DFT results

compound; symmetry; system; method; result
NiAs-type niobium monosulfide; -; [11̄00] axis strained by +2%, remaining dimensions unchanged; DFT-LDA; "density of states within about 0.2 eV of the Fermi level 0.640 states/eV per atom; mean Fermi velocity 5.225 10⁵ m/s; energy relative to the unstrained cell 5.438 meV/atom; uniaxial stress, positive in tension 5.528 GPa"
tetragonal SnV₂; I4/mmm, #139; under an applied pressure of 9 GPa; rVV10; "density of states within about 0.2 eV of the Fermi level 0.688 states/eV per atom; mean Fermi velocity 3.213 10⁵ m/s"